{"formula": "FePd2O6", "case": "Ni_Pd in a sheet, substitution level 1/8", "xc": "DFT-PBEsol", "work function [eV]": 6.9}